amorphous indium-gallium oxide (1:5 In:Ga), Ga atom (bonded to 5 O at 1.90 to 2.03 Å) (the higher in coupling of 2 such), defect-free, melt-quenched sample 3 by r2SCAN with semicore states (remark: such values missed their lab check; a learned potential made the glass) -> ⁷¹Ga QCC (C_Q) -16.5 MHz
amorphous gallium-zinc oxide (5:1 Ga:Zn), Ga atom (bonded to 4 O; 3.82 Å from the defect) at an O vacancy holding two H (charge 0; as two H on metals; the missing O was bonded to 2 Ga and 1 Zn; nearest metals Ga at 1.7 Å, Ga at 1.9 Å, Zn at 2.0 Å, Ga at 3.0 Å and Ga at 3.2 Å) by r2SCAN meta-GGA (remark: such values missed their lab check; a learned potential made the glass) -> ⁷¹Ga QCC (C_Q) -12.5 MHz, asymmetry parameter of the nuclear quadrupole interaction 0.60
a-In–Ga–Zn–O with cation ratio In:Ga:Zn = 1:4:1, Ga atom (bonded to 4 O; 3.56 Å from the defect) at interstitial H (charge +1; as a hydroxyl; nearest metals Ga at 2.4 Å, Ga at 2.6 Å, In at 2.6 Å, Zn at 2.8 Å and In at 3.3 Å) by HSE06 on r2SCAN geometries (remark: such values missed their lab check; a learned potential made the glass; includes a lasting rearrangement of the glass) -> ⁷¹Ga QCC (C_Q) 15.2 MHz
amorphous indium-gallium oxide (1:2 In:Ga), Ga atom (bonded to 5 O at 1.88 to 2.17 Å), defect-free, melt-quenched sample 5 by LAK on r2SCAN geometries (remark: such values missed their lab check; a learned potential made the glass) -> ⁷¹Ga QCC (C_Q) 25.2 MHz
amorphous Ga-Zn oxide (Ga:Zn = 2:1), Ga atom (bonded to 4 O; 3.94 Å from the defect) at interstitial H (charge -1; as a hydroxyl; nearest metals Ga at 2.4 Å, Zn at 2.5 Å, Zn at 2.7 Å, Ga at 3.2 Å and Ga at 3.2 Å) by HSE06 on r2SCAN geometries (remark: such values missed their lab check; a learned potential made the glass; metals trap two of the electrons) -> ⁷¹Ga QCC (C_Q) 19.0 MHz
a-In–Ga–Zn–O with cation ratio In:Ga:Zn = 1:2:1, Ga atom (bonded to 5 O at 1.83 to 2.28 Å), defect-free, melt-quenched sample 7 by LAK on r2SCAN geometries (remark: such values missed their lab check; a learned potential made the glass) -> ⁷¹Ga QCC (C_Q) 16.4 MHz
a-In–Ga–Zn–O with cation ratio In:Ga:Zn = 1:3:2, Ga atom (bonded to 4 O; 3.95 Å from the defect) at interstitial H (charge -1; as a hydroxyl; nearest metals Zn at 2.6 Å, Zn at 2.7 Å, Ga at 2.7 Å, In at 2.8 Å and Ga at 2.9 Å) by HSE06 on r2SCAN geometries (remark: such values missed their lab check; a learned potential made the glass; metals trap two of the electrons, and in HSE06 such forms are almost never as stable as charge +1) -> ⁷¹Ga QCC (C_Q) 17.9 MHz
amorphous Ga-Zn oxide (Ga:Zn = 1:1), Ga atom (bonded to 4 O; 3.96 Å from the defect) at interstitial H (charge -1; as H on metal; nearest metals Zn at 1.6 Å, Zn at 2.0 Å, Zn at 3.2 Å, Ga at 3.2 Å and Zn at 3.5 Å) by HSE06 on r2SCAN geometries (remark: such values missed their lab check; a learned potential made the glass; usually not the lowest form at this charge) -> ⁷¹Ga QCC (C_Q) -22.7 MHz
amorphous indium-gallium oxide (1:1 In:Ga), Ga atom (bonded to 4 O; 2.92 Å from the defect) at an O vacancy with one H 3.2 Å away (charge -1; as H on metal; the missing O was bonded to 1 In and 2 Ga; the metals nearest to the vacant site are In at 1.7 Å, Ga at 1.7 Å, Ga at 2.2 Å, Ga at 2.6 Å and Ga at 3.5 Å) by LAK on r2SCAN geometries (remark: such values missed their lab check; a learned potential made the glass; metals trap two of the electrons, and in HSE06 such forms are almost never as stable as charge +1; includes a lasting rearrangement of the glass) -> ⁷¹Ga QCC (C_Q) 10.0 MHz
amorphous In-Ga-Zn oxide (In:Ga:Zn = 3:2:1), Ga atom (bonded to 4 O; 3.97 Å from the defect) at an O vacancy (charge +2; the missing O was bonded to 3 In and 1 Zn; nearest metals In at 2.3 Å, In at 2.3 Å, Zn at 2.5 Å, In at 2.5 Å and Ga at 3.4 Å) by HSE06 on r2SCAN geometries (remark: such values missed their lab check; a learned potential made the glass; includes a lasting rearrangement of the glass) -> ⁷¹Ga QCC (C_Q) 18.5 MHz
amorphous InGaZnO4 cooled from the melt at 3 K/ps, Ga atom (bonded to 5 O; 3.99 Å from the defect) at an O vacancy with one H 2.3 Å away (charge -1; as H on metal; the missing O was bonded to 2 In and 1 Ga; the metals nearest to the vacant site are Ga at 1.4 Å, In at 1.8 Å, In at 2.2 Å, Ga at 3.3 Å and Zn at 3.5 Å) by r2SCAN meta-GGA (remark: such values missed their lab check; a learned potential made the glass; metals trap two of the electrons, and in HSE06 such forms are almost never as stable as charge +1) -> ⁷¹Ga QCC (C_Q) -10.6 MHz, asymmetry parameter of the nuclear quadrupole interaction 0.32
glassy Ga2O3, Ga atom (bonded to 4 O at 1.82 to 1.85 Å), defect-free, melt-quenched sample 6 by LAK on r2SCAN geometries (remark: such values missed their lab check; a learned potential made the glass) -> ⁷¹Ga QCC (C_Q) -16.8 MHz